PBEsol ΔSCF on r2SCAN+rVV10 geometries run on bare Co(0001), surface Co atom (bonded to 9 Co, and to C and Al of the adsorbate; 0.1 Å above the adsorbate-free surface's top heavy atom) beside intact adsorbed AlEt3, coverage 1.19 per nm² (remark: its lab check passed, but had no case like this; partly dissociated, with a bond stretched by over 18%; at best metastable, as a reacted form is lower; about the mean of a spin-split line) finished: binding energy offset of the cobalt 2p3/2 photoemission peak from the substrate's own peak = -0.02 eV